Simulation summary

When P-1 HfZrO4(001) on Im-3m Ta(100) is calculated with r2SCAN+rVV10 (remark: this method missed its lab check), the bulk static dielectric constant of the film material along the film normal is 15.5 and the bulk ε<sub>∞</sub> of the film material along the surface normal is 4.53.